First-principles data

crystal; space group; system; theory; calculated electronic band gap [eV]
PdCuBe2 intermetallic; #123; non-spin-polarized; r²SCAN; 0.00
CuNaSiS3; #4; -; HSE; 3.43